Relaxed structures from a DFT study of a Ga vacancy near the interface of SiO2 on GaN(1-100)

They can include metastable forms and reference structures, such as a clean host or a free molecule. Learned potentials proposed many of the starting structures, and made any amorphous part.

A periodic cell (Ga159H8N160O140Si70, charge +1), relaxed in HSE06:
537
Lattice="12.7344 10.3688 0 -12.7344 10.3688 0 -0.7418 0.9081 25.2844" pbc="T T T"
N -1.845 4.7 0.413
N -1.839 15.071 0.421
Ga -1.832 2.726 0.591
N 4.575 4.834 0.629
Ga -1.804 7.938 0.648
Ga 1.392 8.05 0.601
N -1.882 9.89 0.649
N 10.851 9.888 0.648
N -11.272 10.034 0.603
N 1.463 10.038 0.606
Ga -1.829 13.098 0.595
N 4.574 15.206 0.632
Ga 1.393 18.412 0.603
Ga 1.403 2.791 0.683
N -5.021 4.611 0.7
N 1.394 4.746 0.661
Ga -4.997 8.018 0.696
Ga 7.741 8.019 0.694
Ga 1.404 13.166 0.688
N -5.017 14.977 0.698
N 1.396 15.117 0.673
Ga -1.801 18.303 0.652
Ga -8.183 8.055 0.804
Ga 4.552 8.059 0.8
N -8.112 10.01 0.83
N 4.621 10.012 0.831
Ga -8.14 13.245 0.8
Ga 4.594 13.25 0.804
N -5.036 9.987 0.907
N 7.697 9.987 0.907
Ga -5.002 13.064 0.939
Ga 7.731 13.067 0.939
Ga -0.261 5.426 1.445
Ga -0.216 0.235 1.492
Ga -3.398 5.363 1.54
Ga -0.215 10.611 1.494
Ga -3.393 15.731 1.541
Ga -0.251 15.794 1.469
N -0.224 2.186 1.571
Ga -6.564 5.426 1.649
Ga 6.177 5.426 1.636
Ga 2.968 5.482 1.57
N -3.39 7.312 1.627
N -0.184 7.377 1.586
N -0.223 12.559 1.577
Ga 2.969 15.849 1.593
N -3.392 17.68 1.628
N -0.184 17.745 1.589
N -6.574 7.369 1.687
N 2.919 7.422 1.673
N 6.159 7.368 1.685
Ga -9.748 10.647 1.687
Ga -3.387 10.581 1.72
Ga 9.347 10.581 1.72
Ga 2.986 10.656 1.688
N -3.33 12.525 1.726
N 9.404 12.525 1.725
N -9.753 12.601 1.682
N 2.982 12.604 1.687
N 2.92 17.789 1.673
Ga -6.587 10.635 1.834
Ga 6.148 10.64 1.834
N -6.621 12.574 1.833
N 6.113 12.577 1.835
N -0.243 4.785 3.326
Ga -0.227 2.817 3.406
N -3.388 4.776 3.417
N 2.967 4.81 3.423
Ga -0.212 8.014 3.413
N -0.207 9.975 3.376
Ga -0.224 13.195 3.414
N -3.386 15.144 3.418
N -0.229 15.157 3.35
N 2.972 15.183 3.436
Ga -0.203 18.373 3.422
N -0.21 20.338 3.373
Ga -3.364 2.822 3.518
Ga 2.966 2.845 3.497
Ga -9.793 8.019 3.499
Ga -6.575 7.997 3.521
Ga -3.385 7.972 3.462
Ga 2.941 8.041 3.493
Ga 6.168 8.006 3.513
Ga 9.354 7.972 3.462
N -3.381 9.93 3.525
N 9.351 9.93 3.525
N -9.768 9.977 3.496
N 2.966 9.99 3.501
Ga -3.362 13.191 3.518
Ga 2.967 13.228 3.502
N -6.578 15.171 3.486
N 6.153 15.173 3.493
N -6.583 9.948 3.609
N 6.149 9.951 3.61
Ga -6.584 13.218 3.604
Ga 6.15 13.225 3.606
Ga -1.794 5.42 4.339
Ga 1.342 5.449 4.267
Ga 4.539 5.468 4.344
Ga -1.787 15.789 4.344
Ga 1.352 15.799 4.339
N -1.772 2.182 4.41
N 1.357 2.192 4.368
Ga -4.967 5.423 4.388
N -8.193 7.39 4.426
N -4.969 7.367 4.421
N -1.775 7.37 4.389
N 1.356 7.384 4.405
N 4.539 7.396 4.419
N 7.763 7.368 4.422
Ga -11.383 10.603 4.36
Ga -8.194 10.604 4.449
Ga -1.772 10.596 4.379
Ga 1.351 10.628 4.365
Ga 10.962 10.591 4.378
N -4.96 12.558 4.449
N -1.773 12.552 4.411
N 1.357 12.58 4.38
N 7.775 12.559 4.448
Ga -4.961 15.792 4.386
Ga 4.548 15.813 4.4
N -1.778 17.738 4.389
N 1.355 17.751 4.414
Ga -4.963 10.596 4.451
Ga 4.542 10.627 4.452
Ga 7.772 10.601 4.451
N -8.2 12.562 4.452
N 4.538 12.577 4.459
N 1.131 4.706 6.057
N 4.774 4.719 6.12
Ga -1.797 2.825 6.235
Ga 1.354 2.777 6.211
N -4.975 4.788 6.231
N -1.807 4.786 6.198
Ga -1.792 8.015 6.229
Ga 1.326 8.027 6.224
Ga 4.595 8.031 6.243
N -11.367 9.978 6.212
N -1.782 9.966 6.223
N 1.363 9.981 6.21
N 10.949 9.962 6.222
Ga -1.791 13.2 6.235
Ga 1.364 13.208 6.218
N -4.953 15.154 6.231
N -1.79 15.156 6.198
N 1.367 15.163 6.192
N 4.559 15.168 6.239
Ga -1.775 18.376 6.231
Ga 1.371 18.385 6.249
Ga -8.187 8.016 6.266
Ga -4.977 8.009 6.256
Ga 7.775 8.018 6.254
N -8.188 9.973 6.274
N -4.971 9.961 6.275
N 4.552 9.977 6.272
N 7.761 9.966 6.276
Ga -8.178 13.158 6.274
Ga -4.962 13.196 6.27
Ga 4.552 13.215 6.274
Ga 7.767 13.203 6.269
N -9.788 12.579 7.146
N 2.951 12.564 7.148
Ga -0.211 15.797 7.147
Ga 2.952 15.805 7.138
N -0.222 2.18 7.162
Ga -3.391 5.423 7.157
Ga -0.264 5.452 7.182
N -6.586 7.381 7.167
N -3.37 7.374 7.159
N -0.206 7.386 7.21
N 6.16 7.386 7.175
N 2.956 7.635 7.222
Ga -9.788 10.593 7.162
Ga -6.576 10.595 7.165
Ga -3.37 10.606 7.158
Ga -0.211 10.615 7.159
Ga 2.948 10.612 7.164
Ga 6.158 10.619 7.164
Ga 9.365 10.607 7.158
N -6.565 12.555 7.17
N -3.374 12.563 7.184
N -0.213 12.566 7.157
N 6.163 12.571 7.165
N 9.356 12.564 7.183
Ga -6.509 15.821 7.183
Ga -3.358 15.792 7.157
Ga 6.162 15.798 7.151
N -3.364 17.743 7.159
N -0.198 17.75 7.203
N 2.953 17.759 7.202
Ga -0.213 20.96 7.161
Ga -0.228 2.828 8.984
N -3.383 4.786 8.998
N -0.229 4.794 8.997
Ga -6.59 8.012 9.008
Ga -3.365 8.019 8.99
Ga 6.154 8.037 9.013
N -9.779 9.975 8.992
N -6.585 9.962 8.985
N -3.378 9.974 8.989
N -0.204 9.975 8.992
N 2.956 9.985 9.002
N 6.147 9.977 8.985
N 9.354 9.974 8.99
Ga -9.775 13.157 8.976
Ga -6.563 13.203 8.996
Ga -3.387 13.204 9.022
Ga -0.223 13.21 8.983
Ga 2.961 13.21 8.97
Ga 6.167 13.215 8.994
Ga 9.342 13.204 9.023
N -6.549 15.164 8.997
N -3.374 15.155 8.998
N -0.218 15.166 8.99
N 2.955 15.167 8.97
N 6.17 15.167 8.992
Ga -3.358 18.388 8.991
N -0.208 20.33 8.992
Ga -0.188 8.036 9.064
Ga 2.956 8.048 9.134
Ga -0.18 18.381 9.059
Ga 2.956 18.392 9.059
N 2.959 4.73 9.201
N -1.802 2.202 9.942
N 1.362 2.169 9.864
Ga -4.969 5.408 9.94
Ga 1.318 5.482 9.936
Ga 4.614 5.471 9.894
N -4.968 7.36 9.862
N 7.767 7.362 9.863
Ga -11.361 10.569 9.942
Ga -8.177 10.582 9.911
Ga -4.994 10.623 9.876
Ga -1.79 10.615 9.914
Ga 1.373 10.595 9.946
Ga 4.558 10.608 9.916
Ga 7.742 10.631 9.878
Ga 10.945 10.608 9.913
N -8.162 12.546 9.866
N -1.798 12.573 9.942
N 1.369 12.554 9.863
N 4.567 12.562 9.868
Ga -4.946 15.779 9.949
Ga 1.373 15.826 9.91
Ga 4.557 15.811 9.877
Ga -1.82 5.416 9.964
N -8.184 7.393 9.98
N -1.78 7.37 9.954
N 4.563 7.404 9.991
N -4.99 12.582 9.952
N 7.741 12.585 9.952
Ga -1.798 15.783 9.955
N -1.781 17.737 9.954
N 1.389 7.412 10.093
N 1.402 17.771 10.08
Ga 1.373 2.867 11.643
Ga -4.961 8.036 11.648
Ga 1.377 13.246 11.643
N 1.355 4.834 11.729
N 4.566 4.803 11.683
Ga 7.778 8.039 11.65
N -8.201 9.958 11.728
N -5.011 9.981 11.672
N -1.784 9.956 11.725
N 4.534 9.963 11.73
N 7.722 9.982 11.672
N 10.949 9.955 11.725
Ga -8.178 13.21 11.668
Ga 4.554 13.22 11.67
N 1.363 15.206 11.717
N 4.562 15.175 11.678
Ga -1.795 2.848 11.783
N -4.948 4.779 11.798
N -1.83 4.798 11.809
Ga -8.159 8.022 11.849
Ga -1.778 8.009 11.78
N -11.349 9.931 11.762
N 1.385 9.936 11.764
Ga -5.017 13.202 11.817
Ga -1.791 13.22 11.781
Ga 7.714 13.206 11.817
N -4.943 15.146 11.802
N -1.826 15.168 11.805
Ga -1.774 18.375 11.778
Ga 4.583 8.034 11.868
Ga 1.408 8.023 12.046
Ga 1.413 18.38 12.021
N -9.784 12.597 12.513
N 2.951 12.599 12.518
N -0.165 2.148 12.614
N -6.483 7.334 12.607
N 6.256 7.333 12.613
N -3.414 7.425 12.65
Ga -3.409 10.583 12.593
Ga 9.327 10.583 12.594
N -3.394 12.517 12.64
N -0.163 12.519 12.614
N 9.337 12.516 12.641
Ga 2.985 5.412 12.661
Ga -6.598 10.544 12.666
Ga -9.773 10.613 12.718
Ga -0.204 10.552 12.698
Ga 2.962 10.623 12.722
Ga 6.138 10.551 12.67
N -6.641 12.509 12.721
N 6.092 12.511 12.724
Ga -6.577 15.747 12.664
Ga 6.146 15.748 12.654
Ga 2.985 15.782 12.657
N -3.412 17.792 12.65
Ga -0.203 20.914 12.696
Ga -3.398 5.444 12.818
Ga -0.224 5.371 12.767
Ga -0.211 15.74 12.753
Ga -3.385 15.812 12.819
N -0.245 7.324 12.914
N -0.241 17.694 12.908
N 3.103 7.37 13.107
N 3.102 17.739 13.102
H -3.364 12.787 13.623
H 9.366 12.787 13.624
Si 0.038 2.757 14.248
O 2.885 4.441 14.152
O -6.638 9.534 14.183
O 6.095 9.533 14.183
O -3.576 9.775 14.186
O 9.159 9.774 14.186
H -9.847 10.284 14.201
H 2.888 10.275 14.2
Si 0.039 13.133 14.247
Si -9.84 13.226 14.159
Si 2.894 13.232 14.163
O -0.184 14.711 14.25
O -6.755 14.771 14.179
O 2.883 14.816 14.153
O 5.986 14.775 14.177
O -0.182 4.337 14.256
Si -6.362 7.965 14.254
Si 6.378 7.966 14.26
Si -3.52 8.184 14.256
O -0.225 9.614 14.266
Si -6.98 13.201 14.33
Si 5.755 13.207 14.332
Si -3.515 18.551 14.257
O -0.226 19.983 14.265
Si -0.589 8.081 14.522
Si -0.583 18.447 14.516
O -3.27 5.046 14.592
O -3.277 15.414 14.594
O 1.509 2.294 14.775
O -8.463 12.713 14.81
O 1.509 12.668 14.778
O 4.272 12.721 14.814
O -7.524 7.075 14.936
O 5.214 7.074 14.94
Si 3.639 7.482 14.893
O -4.906 7.602 14.886
O 7.832 7.603 14.891
O -2.133 7.761 14.939
Si 3.636 17.851 14.887
O -2.127 18.127 14.935
O -1.084 1.928 15.054
O -1.083 12.301 15.052
O -6.068 12.523 15.438
O 6.664 12.526 15.442
O -9.039 8.915 15.68
O 3.698 8.915 15.684
O 2.851 6.448 15.841
O 0.158 7.389 15.762
O 2.851 16.819 15.84
O 0.162 17.757 15.758
Si -3.379 4.72 16.163
Si -3.381 15.087 16.165
O -4.84 4.146 16.502
O -4.841 14.51 16.504
Si -1.372 2.303 16.596
O -2.356 3.548 16.589
Si -1.371 12.672 16.595
O -2.356 13.916 16.591
Si -5.47 13.079 16.828
Si 7.266 13.084 16.828
O -4.492 11.861 17.149
O 8.246 11.866 17.147
O 0.027 2.728 17.263
O -3.127 5.88 17.255
Si -8.837 9.163 17.288
Si 3.898 9.163 17.292
O 0.028 13.095 17.265
O -3.132 16.247 17.257
Si 0.096 7.588 17.383
O -1.964 11.409 17.399
O 10.771 11.41 17.403
Si 0.097 17.956 17.379
Si 2.785 6.414 17.473
Si 2.785 16.784 17.472
O 0.4 9.162 17.587
O -9.942 10.292 17.644
O 2.793 10.291 17.646
O 0.399 19.53 17.584
O 1.245 6.586 17.929
O 1.245 16.956 17.928
O -9.105 7.708 17.959
O 3.63 7.706 17.96
O -7.452 9.63 18.008
O 5.284 9.628 18.01
O 3.418 5.096 18.148
O -6.442 13.336 18.072
O 6.3 13.342 18.077
O -1.253 7.288 18.191
Si -3.372 11.455 18.195
Si 9.361 11.456 18.196
O 3.418 15.467 18.15
O -1.254 17.655 18.185
Si -11.293 9.989 18.482
Si 1.442 9.989 18.485
Si -2.619 6.547 18.629
Si -2.619 16.917 18.628
Si 0.434 2.508 18.809
O -3.7 10.033 18.799
O 9.028 10.034 18.797
Si 0.435 12.877 18.81
O 1.649 3.464 19.114
O -3.793 7.524 19.143
O -11.919 11.338 19.058
O 0.816 11.338 19.061
O 1.65 13.834 19.115
O -3.792 17.895 19.141
Si 3.103 4.034 19.34
O -3.31 12.609 19.327
O 9.423 12.609 19.329
Si 3.105 14.403 19.34
O -8.579 13.195 19.396
O 4.156 13.193 19.389
Si -6.997 12.939 19.525
Si 5.738 12.941 19.526
Si -7.105 9.858 19.603
Si 5.631 9.86 19.604
O 1.846 9.012 19.68
O 1.845 19.382 19.678
O -0.778 2.94 19.761
Si -4.179 8.915 19.84
Si 8.555 8.915 19.84
O -6.695 11.398 19.839
O 6.043 11.4 19.837
O -0.777 13.309 19.762
O -2.304 5.612 19.936
O -2.301 15.984 19.938
O -5.792 8.998 20.046
O 6.942 8.997 20.048
Si -2.131 2.399 20.428
Si -2.132 12.769 20.427
O -8.419 9.573 20.526
O 4.315 9.58 20.527
O -6.34 13.794 20.74
O 6.389 13.794 20.746
O 3.119 4.701 20.801
Si -9.814 8.786 20.839
Si 2.922 8.791 20.841
O 3.125 15.062 20.804
O 3.327 7.253 20.929
O 3.321 17.615 20.921
O -1.837 11.29 20.969
O 10.901 11.288 20.966
O -4.569 5.33 21.161
O 5.481 5.823 21.226
O -3.31 9.112 21.21
O 9.425 9.113 21.209
O -4.567 15.703 21.162
O 5.48 16.194 21.231
Si -2.97 5.083 21.322
Si -2.967 15.455 21.324
O -2.637 3.504 21.482
Si 3.884 5.896 21.525
O -2.638 13.875 21.481
Si -6.04 15.161 21.541
Si 6.691 15.161 21.545
Si 3.882 16.264 21.528
O -0.676 8.994 21.78
Si -2.021 9.918 21.794
O -0.677 19.36 21.78
Si -2.019 20.286 21.793
O -10.673 9.16 22.144
O 2.062 9.167 22.145
O -2.392 5.764 22.71
O -2.388 16.132 22.713
Si 0.583 9.297 22.79
Si 0.583 19.661 22.789
O 3.491 5.793 23.105
O -12.421 10.876 23.121
O 0.312 10.88 23.124
O 3.487 16.164 23.107
O -6.029 15.053 23.166
O 6.705 15.053 23.17
O -2.211 10.421 23.313
O 10.523 10.421 23.311
O -4.522 11.044 23.834
O 8.21 11.041 23.834
O -7.306 11.07 23.895
O 5.426 11.072 23.896
O -10.105 11.259 23.853
O 2.628 11.264 23.855
O -4.465 6.614 23.957
O -4.46 16.978 23.958
Si -2.861 6.464 24.1
O -7.104 6.821 24.142
O 5.633 6.82 24.142
Si -2.855 16.832 24.105
O 0.556 8.437 24.153
O 0.554 18.802 24.153
Si -5.834 5.858 24.253
Si -2.989 11.403 24.288
Si 9.744 11.4 24.287
Si -11.638 11.657 24.262
Si 1.096 11.662 24.265
Si -5.831 16.224 24.251
O -2.646 2.593 24.37
O 0.79 2.849 24.369
Si 4.043 6.619 24.364
O -2.287 7.915 24.38
O -2.644 12.965 24.372
O 0.788 13.222 24.373
Si 4.039 16.99 24.368
O -2.289 18.287 24.38
O -9.258 8.097 24.526
O 3.476 8.093 24.527
H -5.693 8.733 24.467
H 7.038 8.731 24.465
Si -5.874 11.538 24.547
Si 6.859 11.538 24.547
Si -8.703 11.668 24.503
Si 4.031 11.672 24.505
O -8.658 13.26 24.548
O 4.077 13.264 24.552
O -5.786 13.109 24.663
O 6.95 13.109 24.665
H 0.685 5.983 24.978
H 0.686 16.36 24.992
